Computed values

Substitutional beryllium on the boron site neighboring a nitrogen vacancy in BN (space group F-43m, #216) (charge +1, spin 1/2, about C3v symmetry, nucleus: B with 4 N at 1.52 to 1.59 Å, 2.58 Å from the atom with the most spin, mean of 6 alike) was studied in PBEsol on HSE06 geometries, where its isotropic ¹¹B hyperfine coupling a equals 1.09 MHz, its axial ¹¹B hyperfine coupling b (A∥ = a + 2b) equals 0.57 MHz, its quadrupole coupling eQVzz/h of ¹¹B equals 0.51 MHz and its net spin on the atom (in its Voronoi cell) equals 0.002 electrons.